HSE predicts that RbThBS4 (space group P21/m) has a computed smallest direct gap of 3.39 eV, a computed band gap with SOC of 3.17 eV and a computed smallest same-k valence-to-conduction gap with SOC of 3.38 eV. HSE gives K$_{2}$SrNb$_{6}$F$_{18}$ (space group No. 148) a computed smallest direct gap of 2.22 eV and a computed band gap with SOC of 2.21 eV. HSE gives K2AgCr2O8·2H2O (space group P-1) a computed smallest direct gap of 2.32 eV. HSE gives CdAs2 (space group Pna21) a computed smallest direct gap of 1.65 eV and a computed band gap with SOC of 1.65 eV. As measured, CdAs2 (I4122) has a band gap of 1.0 eV (298 K).